GeSe, two-dimensional (2D) nanosheet by PBE → E_vac − E_VBM 4.8 eV
HfZrSeS3O2, sheet by HSEsol (remark: doubtful) → E_vac − E_VBM 5.9 eV
InOCl, two-dimensional (2D) nanosheet by r2SCAN → E_vac − E_VBM 8.0 eV
GeSe2, two-dimensional (2D) nanosheet, in-plane εxx = εyy = +0.8% by PBE → E_vac − E_VBM 5.9 eV
CdI2, two-dimensional (2D) nanosheet, in-plane εxx = εyy = +2% by PBEsol → E_vac − E_VBM 6.4 eV
ordered Cd0.25Zn0.75O, two-dimensional (2D) nanosheet by PBEsol (remark: doubtful) → E_vac − E_VBM 5.3 eV
HfZrO3Te, two-dimensional (2D) nanosheet by MS2 (remark: doubtful) → E_vac − E_VBM 5.3 eV
CaCdCl4, two-dimensional (2D) nanosheet by PBE → E_vac − E_VBM 8.1 eV
ZrS2, two-dimensional (2D) nanosheet by PBE → E_vac − E_VBM 6.5 eV
W3S4Se2, two-dimensional (2D) nanosheet, in-plane εxx = εyy = +1.5% by HSE06 (remark: doubtful) → E_vac − E_VBM 5.7 eV
ZrSnS4, two-dimensional (2D) nanosheet, uniaxially strained in-plane by -1%, normal to a shortest lattice vector by HSE06 → E_vac − E_VBM 7.3 eV
BiSbTe3, two-dimensional (2D) nanosheet, in-plane εxx = εyy = +1.5% by PBE+D3 → E_vac − E_VBM 4.5 eV
InSe, two-dimensional (2D) nanosheet, uniaxial ε = +2% along the shortest lattice translation by rSCAN → E_vac − E_VBM 5.6 eV
PbCdBr4, sheet by PBEsol → E_vac − E_VBM 6.7 eV
InI, two-dimensional (2D) nanosheet by PW91 → E_vac − E_VBM 4.9 eV
HfZrN2Br2, two-dimensional (2D) nanosheet, uniaxially strained in-plane by +1.5%, normal to a shortest lattice vector by PBEsol → E_vac − E_VBM 6.2 eV
Cd2ZnCl6, two-dimensional (2D) nanosheet by HSE06@PBE → E_vac − E_VBM 8.9 eV
BSb, two-dimensional (2D) nanosheet, in-plane εxx = εyy = +2% by HSE06@PBE → E_vac − E_VBM 4.7 eV
MoSe2, two-dimensional (2D) nanosheet, lattice parameters set to MoS2 values by HSE06 → E_vac − E_VBM 5.6 eV
Cd2SnBr6, two-dimensional (2D) nanosheet by PBE → E_vac − E_VBM 6.5 eV
PtAsF, sheet, +3% uniaxial strain in its plane, at right angles to a shortest lattice vector, other dimensions held by PBEsol (remark: doubtful) → E_vac − E_VBM 6.0 eV
PbO, two-dimensional (2D) nanosheet, uniaxial ε = +1% along the shortest lattice translation by rev-vdW-DF2 → E_vac − E_VBM 4.7 eV
Ga2TeSe, sheet, +4.5% uniaxial strain along a shortest lattice vector, other dimensions held by PBEsol (remark: doubtful) → E_vac − E_VBM 5.7 eV
NiV2O6, two-dimensional (2D) nanosheet by PBEsol → E_vac − E_VBM 6.1 eV
ordered W0.5Mo0.5S2, two-dimensional (2D) nanosheet, uniaxially strained in-plane by +3%, normal to a shortest lattice vector by PBE → E_vac − E_VBM 5.8 eV
MnSb2F12, two-dimensional (2D) nanosheet, uniaxially strained in-plane by +0.75%, normal to a shortest lattice vector by HSE03 → E_vac − E_VBM 9.9 eV
ZrSSe, sheet by PBEsol (remark: doubtful) → E_vac − E_VBM 5.8 eV
CdTiCl6, two-dimensional (2D) nanosheet, in-plane εxx = εyy = +0.8% by HSE06 → E_vac − E_VBM 8.7 eV
ordered SnS0.5Se1.5, two-dimensional (2D) nanosheet by SCAN (remark: doubtful) → E_vac − E_VBM 6.5 eV
GaS, two-dimensional (2D) nanosheet, in-plane εxx = εyy = +4.5% by PBE → E_vac − E_VBM 6.0 eV
InBr, sheet by revPBE → E_vac − E_VBM 5.1 eV
TeMoO6, two-dimensional (2D) nanosheet by PBEsol (remark: doubtful) → E_vac − E_VBM 8.0 eV